r2SCAN gives BaRhPtGe2 (I-4m2) a DOS at E_F of 0.43 per eV per atom.